| formula | system | method | remark | Arrhenius parameter E_a of molecular desorption at 250 °C [eV] | base-10 logarithm of the rate constant for desorption of the intact molecule in s⁻¹ at 150 °C | base-10 logarithm of the rate constant for desorption of the intact molecule in s⁻¹ at 250 °C | base-10 logarithm of the rate constant for desorption of the intact molecule in s⁻¹ at 350 °C |
|---|---|---|---|---|---|---|---|
| amorphous SiO2 with 4.1 OH per nm² | dichlorobis(cyclopentadienyl)hafnium adsorbed on a full inhibitor layer of (dimethylamino)trimethylsilane (bound by SiMe3(NMe2) + H* → SiC3H9* + C2H7N; 2.8 per nm²), less one molecule per cell,, 1.45 nm² cell | transition-state theory on rev-vdW-DF2//r2SCAN+rVV10 | not checked against measurements; one patch of a glass that a learned potential made; the slab has a lower form; with estimated vibrations | 0.65 | 9.9 | 11.4 | 12.4 |